compound; symmetry; theory; remark; enthalpy of mixing ΔH_mix from the Fm-3m end members InSb and GaSb [meV atom⁻¹]
InGa3Sb4; Pm-3m; r2SCAN meta-GGA; doubtful: the cell and its end members may not have kept one structure; 26.52